Computed values

According to LAK ΔSCF on r2SCAN geometries, a Ga atom (with a share of the trapped electrons; neighbours O at 1.88, 1.93 and 1.95 Å; nearest metal Zn at 2.55 Å; 1.63 Å from the defect) at an O vacancy (charge 0; the missing O was bonded to 1 In, 1 Ga and 2 Zn; nearest metals Ga at 1.6 Å, Zn at 1.8 Å, In at 2.2 Å, Zn at 2.6 Å and Ga at 3.5 Å) in amorphous InGaZnO4 of low density (5.53 g/cm³) (remark: not checked against measurements; a learned potential made the glass) has an E<sub>B</sub>(Ga 2p) − ⟨E<sub>B</sub>(Ga 2p, defect-free film)⟩ of -0.45 eV.

According to r²SCAN, wurtzite-type AlN containing Si at 6.25% of cation sites and charge-balancing cation vacancies at 2.08% of cation sites ((0001) film, +2% biaxial strain, one Al<sub>44</sub>Si<sub>3</sub>N<sub>48</sub> SQS, single-domain) (remark: not checked against measurements) has a piezoelectric constant e<sub>33</sub> of 1.85 C/m², a piezoelectric constant e<sub>31</sub> of -0.45 C/m², a piezoelectric constant e<sub>15</sub> of -0.17 C/m² and a piezoelectric modulus e<sub>31</sub>,f of a laterally clamped film of -1.03 C/m².

At the HSE06 level, the point defect C<sub>i</sub> in quartz (SiO<sub>2</sub>) [P3<sub>2</sub>21] (charge +1, spin 1/2, about C1 symmetry, nucleus: Si with 3 O at 1.58 Å and 1 C at 1.97 Å, 2.69 Å from the atom with the most spin) (remark: a lower, rearranged state exists; the isotropic part lacks core polarization) shows a Fermi-contact hyperfine coupling a for silicon-29 of -166 MHz and an anisotropic HF interaction constant b for ²⁹Si (defined by A∥ = a + 2b) of -16.3 MHz.

According to optB88-vdW//rev-vdW-DF2, the surface reaction AlH(CH<sub>3</sub>)<sub>2</sub>F(ads) + RhF<sub>5</sub>(ads) → Rh(CH<sub>3</sub>)F<sub>5</sub>(ads) + AlH(CH<sub>3</sub>)F(ads) on Al/Rh-terminated RhAl(110) (remark: this method puts whole depositions too far uphill; a pose with a barely broken bond is lower) has a reaction energy E<sub>rxn</sub>, non-interacting separate adsorbates of 0.89 eV.